| Compound | Symmetry | Functional | Formation energy per atom [eV atom⁻¹] |
|---|---|---|---|
| CuGa₂LiSSe₃ | Cm, no. 8 | r²SCAN | -0.83 |